DFT results

PBE run on rhombohedral MgZn3Si4N8 (R-3m) finished: energy of mixing from ZnSiN2 and MgSiN2 in the R-3m structure = -4.728 meV/atom, hole mass (harmonic mean over directions) = 0.773 m_e